DFT results

With ωB97M-V/SMD//B3LYP-D4 with 12 explicit outer waters and a learned potential's vibrations, we obtain for the aqueous conversion of [Ta(O2)(OH)4(H2O)]⁻ (pentagonal bipyramidal, singlet, ligand bound by 2 O) to [Ta(O2)(OH)4]⁻ (trigonal prismatic, singlet, ligand bound by 2 O) (balanced by liquid water; ligand, in any protonation state: peroxide) (remark: not checked against measurements; unsure by about 10 kJ/mol) a standard Gibbs free energy change at 25 °C of 17.0 kJ/mol.

Calculations on the aqueous conversion of [Fe(CN)(H2O)5]²⁺ (octahedral, sextet, ligand bound by 1 C) to [Fe(HCN)(OH)(H2O)5]²⁺ (pentagonal bipyramidal, sextet, ligand bound by 1 N, protonated at C) (balanced by liquid water; ligand, in any protonation state: cyanide) with LC-ωPBE-D3(BJ)/SMD//B3LYP-D4 with no outer waters (remark: not checked against measurements) yield a standard Gibbs free energy change at 25 °C of 21.4 kJ/mol.

With LC-ωPBE-D3(BJ)/SMD//B3LYP-D4 with no outer waters, we obtain for the aqueous conversion of [Fe(NH3)3(OH)(H2O)2]²⁺ (octahedral, sextet) to [Fe(NH3)3(OH)(H2O)]²⁺ (trigonal bipyramidal, sextet) (balanced by liquid water) (remark: not checked against measurements) a standard Gibbs free energy change at 25 °C of 8.5 kJ/mol.

With r²SCAN-D4/SMD//B3LYP-D4 with no outer waters, we obtain for the aqueous conversion of [WO(C4H4O5)(OH)2] (distorted octahedral, singlet, ligand bound by 1 alcohol O and 2 carboxyl O, protonated at carboxyl O) to [WO(C4H4O5)(OH)2(H2O)] (octahedral, singlet, ligand bound by 1 alcohol O and 1 carboxyl O, protonated at carboxyl O) (balanced by liquid water; ligand, in any protonation state: L-malate) (remark: not checked against measurements) a standard Gibbs free energy change at 25 °C of 5.1 kJ/mol.

With LC-ωPBE-D3(BJ)/SMD//B3LYP-D4 with no outer waters, we obtain for the change from octahedral [GaF$_{3}$(H$_{2}$O)$_{3}$] (S = 0) to trigonal bipyramidal [GaF$_{3}$(H$_{2}$O)$_{2}$] (S = 0) in aqueous medium (balanced by liquid water) (remark: not checked against measurements) a standard Gibbs free energy change at 25 °C of 2.8 kJ/mol.

With ωB97M-V/SMD//B3LYP-D4 with no outer waters, we obtain for the aqueous conversion of [Ce(C3H3O4)(OH)(H2O)6]²⁺ (square antiprismatic, singlet, ligand bound by 1 carboxyl O, protonated at carboxyl O) to [Ce(C3H3O4)(OH)(H2O)5]²⁺ (pentagonal bipyramidal, singlet, ligand bound by 1 carboxyl O, protonated at carboxyl O) (balanced by liquid water; ligand, in any protonation state: malonate) (remark: not checked against measurements) a standard Gibbs free energy change at 25 °C of 13.0 kJ/mol.

With LC-ωPBE-D3(BJ)/SMD//B3LYP-D4 with no outer waters, we obtain for the aqueous conversion of [Co(NO3)2(H2O)3] (distorted pentagonal bipyramidal, quartet, ligand bound by 4 O) to [Co(NO3)2(H2O)3] (octahedral, quartet, ligand bound by 3 O) (ligand, in any protonation state: nitrate) (remark: not checked against measurements) a standard Gibbs free energy change at 25 °C of 1.1 kJ/mol.

Calculations on the aqueous conversion of [Sn(C3H2O4)(H2O)2] (seesaw, singlet, ligand bound by 2 carboxyl O) to [Sn(C3H2O4)(H2O)3] (square pyramidal, singlet, ligand bound by 2 carboxyl O) (balanced by liquid water; ligand, in any protonation state: malonate) with ωB97M-V/SMD//B3LYP-D4 with 12 explicit outer waters and a learned potential's vibrations (remark: not checked against measurements; unsure by about 10 kJ/mol) yield a standard Gibbs free energy change at 25 °C of 5.0 kJ/mol.